Simulation summary

At the r²SCAN level, Ba3RuO5 (space group P21/m) shows a volume of 16.7 Å³ per atom. At the r²SCAN level, Sc2InN2 (space group P-3m1) shows a crystallographic density Dx of 4.30 g/cm3, a decomposition energy ΔEd (compound minus competing phases) of 472 meV per atom, an atomisation energy per atom of 5.28 eV/atom and a DOS at the Fermi level of 0.16 per eV per atom.